First-principles data

formula, case, functional, remark, result
clean Si(001)-2×1, "band of the scissor of NH2 bonded to Si (one mode per cell) at the reacting site after the step NH3(g) → NH2* + H* (at the two atoms of one dimer (bare Si and bare Si)), 2.4 nm² cell", r2SCAN+rVV10, "not checked against measurements; this method's intensities are noisy on Si and Ge, and weak ones by twofold or more; the product may have lower forms", per-cell infrared absorption intensity for light polarized normal to the surface 57 km/mol
clean AlAs(110), "band of the skeletal bend at C bonded to As and three C (mixed with the bend of AsH bonded to Al and C; bend of AsH bonded to three Al; the 2nd highest in wavenumber of 3 such; one mode per cell) at the reacting site after the step AsH2C(CH3)3(g) → AsHC(CH3)3* + H* (at two bonded surface atoms (bare Al and bare As)), 1.4 nm² cell", r2SCAN+rVV10, not checked against measurements; the product may have lower forms, per-cell infrared absorption intensity for light polarized normal to the surface 0.0 km/mol
"hydroxylated α-Al2O3(0001), with 15.3 bridging OH per nm²", "band of the bend of OH bonded to two Al (the 2nd highest in wavenumber of 3 such; one mode per cell) at the reacting site before the step O-H* + Hf(MeCp)2Me(OMe) → O-Hf(MeCp)2(OMe)* + CH4, 1.4 nm² cell", DFT-PBEsol, "not checked against measurements; less sure, as it couples to atoms that were held; rough, from few k-points", sum of the two in-plane components of the infrared intensity per cell 17 km/mol
AlN(10-10) with NH2 and H coadsorbed one per site on all first-layer Al and N atoms respectively, "band of the antisymmetric N-H stretch of NH2 bonded to Al and Hf (one mode per cell) at the reacting site after the step N-H* + HfCl4 → N-HfCl3* + HCl, 0.9 nm² cell", DFT-PBEsol, not checked against measurements; the product may have lower forms, per-cell infrared absorption intensity for light polarized normal to the surface 0.2 km/mol